First-principles data

1. freestanding HfO2 membrane with (011) faces and 12 cation layers, derived from the polar oIII polymorph (Pca2_1), c as the polar axis, unpassivated: PBEsol on r²SCAN+rVV10 geometries (remark: not checked against measurements) bulk energy difference ΔE, parent phase minus monoclinic (P21/c) phase 60.0 meV per cation
2. freestanding ZrO2 membrane with (011) faces and 3 cation layers, derived from the polar oIII polymorph (Pca2_1), c as the polar axis, unpassivated, surface polarity assigned as cleaved: r²SCAN on r²SCAN+rVV10 geometries (remark: not checked against measurements) bulk energy difference ΔE, parent phase minus monoclinic (P21/c) phase 50.0 meV per cation
3. a free-standing (001) film of 3 cation layers cut from polar orthorhombic (Pca21) Hf0.5Zr0.5O2, polar axis c, Hf and Zr in alternate planes, 1×2 cell, with 1 × (O²⁻ added on the positive face and O²⁻ taken off on the negative face) per 53 Å² cell, faces named by its polarization as cut: HSE06 on r²SCAN+rVV10 geometries (remark: not checked against measurements) bulk energy difference ΔE, parent phase minus monoclinic (P21/c) phase 67.1 meV per cation